The complex formed by a F-on-O substitution and a La-on-Zr substitution in monoclinic ZrO2 (charge +1, spin 1/2, on the O site with 3 Zr at a mean 2.09 Å, about C1 symmetry, nucleus: Zr with 7 O at 2.02 to 2.37 Å, 2.12 Å from the atom with the most spin) was studied in hybrid DFT (HSE06) (remark: a lower, rearranged state exists; the isotropic part is numerically unsure by about 3 MHz; the isotropic part lacks core polarization), where its a_iso(⁹¹Zr) equals 16.4 MHz.